## *NH3 → *NH2 + *H on Mo5Si3(110) (Si-terminated)
harmonic transition-state theory on RPBE//rev-vdW-DF2 results
log10 of the forward rate constant in s⁻¹ (200 °C): 3.0
log10 of the forward rate constant in s⁻¹ (300 °C): 4.6
log10 of the forward rate constant in s⁻¹ (400 °C): 5.7
log10 of the backward rate constant in s⁻¹ (300 °C, per site at unit coverages): -1.8
log10 of the reaction probability per collision from the gas (300 °C): -7.8

## beta-Ga2O3 (space group C2/m), Li on Ga's site next to Si on Ga's site, charge +1, spin 1, on the Ga site with 4 O at a mean 1.84 Å and the Ga site with 4 O at a mean 1.84 Å, about C1 symmetry, nucleus: Ga with 4 O at 1.82 to 1.90 Å, 3.52 Å from the atom with the most spin
PBEsol on HSE06 geometries results
remark: the isotropic part lacks core polarization
isotropic ⁶⁹Ga hyperfine coupling a: -36.3 MHz
axial ⁶⁹Ga hyperfine coupling b (A∥ = a + 2b): 0.72 MHz

## β-Si3N4(0001) with 6.0 NH2/nm² and 6.0 NH/nm², band of the Si-N stretch of NH bonded to Hf and Si (one mode per cell) at the reacting site before the step N-Hf(NH2)(NEtMe)2* + NH3 → N-Hf(NH2)2(NEtMe)* + HNEtMe (earlier: Hf(NEtMe)4 binds at N-H and loses NEtMe as HNEtMe, then NH3 replaces the grafted group's NEtMe with NH2, releasing HNEtMe), 1.5 nm² per periodic cell
PBEsol results
remark: such values missed their lab check in r2SCAN+rVV10
harmonic wavenumber: 860 cm-1

## reaction Ir(EtCp)(chd)* → Ir(EtCp)* + chd* on Ir(111) precovered with 7.4 O per nm², 1.61 nm² cell, chd: 1,3-cyclohexadiene
r2SCAN+rVV10//rev-vdW-DF2 results
remark: the same calculation in rev-vdW-DF2 missed its lab check on clean surfaces' barriers; any barrier to entering the layer is left out; DFT didn't follow the whole path
energy of the transition state relative to the gas-phase reactant: -0.24 eV

## rutile TiO2 with 1 Zn for Ti and 1 interstitial Zn in 8 formula units, lowest arrangement found, stress-free, space group P1, the ideal rutile cell's axes a ≤ b
r2SCAN+rVV10 results
remark: not checked against measurements; functionals give different forms of the rutile cell; from finite fields, so perhaps 2-3% low
optical permittivity along a: 5.76
optical permittivity along b: 5.78
optical permittivity along c: 6.60

## clean m-ZrO2(001), surface Zr atom (bonded to 6 O; 0.9 Å below the adsorbate-free surface's top heavy atom) beside reacted EtOH (split into C2H5O (on Zr) and H (on O)), at a coverage of 0.93/nm²
HSE06 ΔSCF on r2SCAN+rVV10 geometries results
remark: its lab check passed, but had no case like this; the surface is metastable, as it has a lower form; other products may be lower; less sure for a transition metal in a compound
core-level Zr 3d5/2 binding-energy shift (relative to the substrate's own line): 0.11 eV

## a single Na adatom on Ge(100)-(2×1), with one H on each dimer atom
transition-state theory on HSE06//r2SCAN+rVV10 with r2SCAN+rVV10's prefactor results
remark: the same calculation in r2SCAN+rVV10 missed its lab check on barriers; it lies within the top layers, so is no ordinary adatom; may depend on the cell and k-mesh; only a scale, as the barrier is under 3 kT
rate per path of hopping in the easiest direction (25 °C): 1e+12 s⁻¹
rate per path of hopping in the easiest direction (100 °C): 1.2e+12 s⁻¹
rate per path of hopping in the easiest direction (250 °C): 1.4e+12 s⁻¹
rate per path of hopping in the easiest direction (400 °C): 1.6e+12 s⁻¹

## H2O(ads) on Rh(100)
detailed balance with unit sticking on optB88-vdW//rev-vdW-DF2 results
remark: the same calculation in rev-vdW-DF2 missed its lab check on binding energies
log10 of the desorption rate constant in s⁻¹ (200 °C): 9.6
log10 of the desorption rate constant in s⁻¹ (300 °C): 10.4
log10 of the desorption rate constant in s⁻¹ (400 °C): 10.9

## amorphous HfO2 with 6.7 OH groups/nm², C atom (in C4H10O3P; bonded to 2 H and 2 C; one of 2 alike) of reacted BuPO3H2 (split into C4H10O3P (on Hf) and H (on O)), at a coverage of 0.42/nm²
PBEsol ΔSCF on r2SCAN+rVV10 geometries results
remark: its lab check passed, but had no case like this; one small patch, and a learned potential made the glass; other products may be lower
core-level C 1s binding energy (from the vacuum level of the adsorbate-free surface, calibrated to one measured line): 289.82 eV

## amorphous phase of In-Ga-Zn-O with 3:2:1 cation stoichiometry, Ga atom (bonded to 4 O; 3.16 Å from the defect) at interstitial H (charge +1; as a hydroxyl; nearest metals Zn at 2.4 Å, In at 2.6 Å, Zn at 2.8 Å, Ga at 3.2 Å and Ga at 3.4 Å)
r²SCAN results
remark: such values missed their lab check; a learned potential made the glass
quadrupole coupling C_Q of ⁷¹Ga: 14.9 MHz
field-gradient asymmetry η: 0.42

## SiH3Cl* → SiH3* + Cl* over Si-terminated NiSi2(111) in the presence of 1.7 PF3 per nm², slab cell with a surface area of 1.15 nm²
harmonic transition-state theory on optB88-vdW//rev-vdW-DF2 results
remark: the same calculation in rev-vdW-DF2 missed its lab check on clean surfaces' barriers; only an estimate, as no saddle converged
log10 of the forward rate constant in s⁻¹ (200 °C): 6.1
log10 of the forward rate constant in s⁻¹ (300 °C): 7.0
log10 of the forward rate constant in s⁻¹ (400 °C): 7.6

## sapphire (Al2O3), Cl atom occupying an O lattice site next to a Zn atom occupying an Al lattice site, charge +1, spin 1/2, about C1 symmetry, nucleus: O with 4 Al at 1.88 to 2.05 Å, 2.39 Å from the atom with the most spin
r2SCAN on HSE06 geometries results
remark: in a test radical the isotropic part was over 25% off the all-electron value
isotropic ¹⁷O hyperfine coupling a: -35.6 MHz
axial ¹⁷O hyperfine coupling b (A∥ = a + 2b): -33.7 MHz

## amorphous SiO2 with 4.1 OH per nm², C atom (in C8H20HfO4; bonded to 2 H, O and C; C-O 1.45 Å, C-C 1.51 Å) of reacted Hf(OEt)4 (split into C6H15HfO3 (on O) and C2H5O (on Si)), coverage 0.34 per nm²
PBEsol ΔSCF on r2SCAN+rVV10 geometries results
remark: not checked against measurements; one small patch, and a learned potential made the glass; the surface is metastable, as it has a lower form; other products may be lower
core-level C 1s binding-energy shift (relative to C bonded to 2 H, O and C in gaseous Hf(OEt)4): 0.26 eV

## the aqueous equilibrium [MoO2(C2HO4)2(H2O)] ⇌ [MoO2(C2H2O4)(C2O4)(OH)]⁻ + H⁺, ligand, in any protonation state: oxalate
ωB97M-V/SMD//B3LYP-D4 with 12 explicit outer waters plus a DLPNO-CCSD(T) correction found without them results
remark: the same calculation in ωB97M-V/SMD missed its lab check; the method's mean absolute error on like measurements is 1.9 log units
pKa at 25 °C: -2.4

## amorphous InGaZnO4 with 6.9 OH groups/nm², Cl atom (in ClHInO; bonded to In; accepting an H bond from O) of the adsorbed product of the step O-InCl2* + H2O → O-InCl(OH)* + HCl (earlier: InCl3 monomer binds at O-H and loses Cl as HCl), at a coverage of 0.86/nm²
PBEsol ΔSCF on r2SCAN+rVV10 geometries results
remark: not checked against measurements; one small patch, and a learned potential made the glass; the surface is metastable, as it has a lower form; the product may have lower forms
core-level Cl 2p3/2 binding-energy shift (relative to Cl bonded to In in gaseous InCl3): -2.43 eV

## ClF3 adsorbed on bare Al(111), coverage 0.91 per nm², reacted: split into Cl (on Al) and 3 × F (on Al), 3 Cl-F bonds opened
rev-vdW-DF2 results
shortest bond from adsorbate F to surface Al: 1.67 Å